First-principles data

- Si₀.₅Ge₀.₅(100)-(2×1):Cl with one Cl per dimer atom, surface Cl atom (bonded to Ge, and to Mg of the adsorbate; 0.2 Å below the adsorbate-free surface's top heavy atom) beside reacted MgCp2 (turned into C10H10ClMg (with Cl from the slab, on Cl and Si)), surface coverage 0.82 nm⁻²: PBEsol ΔSCF on r²SCAN+rVV10 geometries (remark: its lab check passed, but had no case like this; one random arrangement of the alloy; other products may be lower) Cl 2p3/2 BE (vs. E_vac of the adsorbate-free surface, one-point calibration to experiment) 204.61 eV
- polar orthorhombic (Pca21) Hf0.5Zr0.5O2 with Ba on 6.25% of the cation sites and compensating vacancies on 3.12% of the O sites, clamped to the polar phase's (111) plane at +2% biaxial strain, in its own lowest orientation, one quasi-random Hf15Zr15Ba2O62 cell: HSE06 on r²SCAN+rVV10 geometries (remark: not checked against measurements; the polar phase is strongly distorted; the best-oriented polar phase is strongly distorted) ΔE relative to the polar Pca2_1 film 0.0 meV per formula unit
- wurtzite Zn0.67Mg0.33O with Si on 4.17% of the cation sites and compensating vacancies on 4.17% of the cation sites, stress-free, one quasi-random Zn28Mg16Si2O48 cell, uniform polarization reversal through the layered hexagonal structure: r²SCAN+rVV10 mean anion displacement relative to the cations 1.148 Å, effective charge of an anion over its travel -2.02 e
- bare bixbyite In2O3(111), recoil ejection of O from the surface, kick along the outward normal to the O atom, which has 3 O-In bonds to the surface and is outermost, 1.78 nm² cell at 0 K: r²SCAN molecular dynamics (remark: not checked against measurements; not converged with the k-mesh; from the kinematics of one elastic head-on hit from behind, so not a sputtering threshold) incident He ion energy Ei at which T_max reaches the recoil threshold 9.96 eV, incident Ne ion energy Ei at which T_max reaches the recoil threshold 6.46 eV, incident Ar ion energy Ei at which T_max reaches the recoil threshold 7.81 eV, incident Kr ion energy Ei at which T_max reaches the recoil threshold 11.8 eV, incident Xe ion energy Ei at which T_max reaches the recoil threshold 16.5 eV, lowest primary electron energy able to impart the threshold recoil 44.6 keV